Calculated properties

r2SCAN gives Ti$_{4}$MoRh$_{3}$ (space group I4/mmm) a C$_{abs}$/V of a small sphere in water (400–700 nm) of 9.1 μm²/μm³ and a C$_{abs}$/V of a small sphere in water (700–1350 nm) of 3.7 μm²/μm³.
r2SCAN gives LaRh2Al9 (space group I41/amd) a C$_{abs}$/V of a small sphere in water (400–700 nm) of 12 μm²/μm³ and a C$_{abs}$/V of a small sphere in water (700–1350 nm) of 4.1 μm²/μm³.
r2SCAN+rVV10 gives Cs$_{2}$BiTe$_{3}$ (space group Cmcm) a C$_{abs}$/V of a small sphere in water (400–700 nm) of 14 μm²/μm³ and a C$_{abs}$/V of a small sphere in water (700–1350 nm) of 5.2 μm²/μm³.
r2SCAN predicts that Er$_{3}$Ni$_{6}$Si$_{2}$ (space group Im-3m) has a C$_{abs}$/V of a small sphere in water (400–700 nm) of 18 μm²/μm³ and a C$_{abs}$/V of a small sphere in water (700–1350 nm) of 3.7 μm²/μm³.
r2SCAN predicts that Ca$_{2}$Rh$_{4}$Sn$_{3}$ (space group Cmce) has a C$_{abs}$/V of a small sphere in water (400–700 nm) of 22 μm²/μm³ and a C$_{abs}$/V of a small sphere in water (700–1350 nm) of 5.3 μm²/μm³.
r2SCAN gives Zr$_{4}$Os$_{2}$C (space group Fd-3m) a C$_{abs}$/V of a small sphere in water (400–700 nm) of 12 μm²/μm³ and a C$_{abs}$/V of a small sphere in water (700–1350 nm) of 3.5 μm²/μm³.
r2SCAN gives HfNiP (space group P63/mmc) a C$_{abs}$/V of a small sphere in water (400–700 nm) of 14 μm²/μm³ and a C$_{abs}$/V of a small sphere in water (700–1350 nm) of 7.4 μm²/μm³.
r2SCAN gives BaAu$_{2}$As$_{2}$ (space group P2$_{1}$/m) a C$_{abs}$/V of a small sphere in water (400–700 nm) of 18 μm²/μm³ and a C$_{abs}$/V of a small sphere in water (700–1350 nm) of 8.9 μm²/μm³.